r2SCAN predicts that Tc3Ba on an Al2O3 substrate (remark: a learned potential made the glass; this method failed a lab check: effective work function on HfO₂) has a WF_eff of 3.218 eV. r2SCAN gives CaSr on a ZrO2 substrate (remark: a learned potential made the glass; this method failed a lab check: effective work function on HfO₂) a WF_eff of 3.540 eV. r2SCAN predicts that largely disordered Ba3Nb on a ZrO2 substrate, interfacial oxygen 4.5 nm⁻² (remark: a learned potential made the glass; this method failed its lab check) has a WF_eff of 3.653 eV. r2SCAN predicts that HfTa on a HfO2 substrate (remark: a learned potential made the glass; this method failed a lab check: effective work function on HfO₂) has a WF_eff of 3.596 eV. r2SCAN gives Mo3Rh on a ZrO2 substrate (remark: a learned potential made the glass; this method failed a lab check: effective work function on HfO₂) a WF_eff of 4.197 eV. r2SCAN predicts that crystalline NbRh on an Al2O3 substrate, interfacial oxygen 2 nm⁻² (remark: a learned potential made the glass; this method failed its lab check) has a WF_eff of 4.529 eV. r2SCAN gives CaTa on a SiO2 substrate (remark: a learned potential made the glass) a WF_eff of 2.961 eV, a separated-electrode WF of 2.657 eV and a work of adhesion W_ad for rigid separation of 2.742 J m⁻². r2SCAN gives Nb3Cu on an Al2O3 substrate (remark: a learned potential made the glass; this method failed a lab check: effective work function on HfO₂) a WF_eff of 3.888 eV.